Calculated properties

Crystal  Symmetry  Case  Method  net magnetic moment μ [μB/atom]
hexagonal La₂CoNi₇Zn₂  P-6m2, No. 187  -  r²SCAN  0.18
rhombohedral Mn₂Co₄GaSn  R-3m, No. 166  -  r²SCAN  1.20
Heusler TmAu₂In  -  -  r²SCAN  0.40
tetragonal Sr₂TiRuO₆  I4/m, No. 87  +2.4% biaxial strain in the (001) plane  GGA-PBE  0.20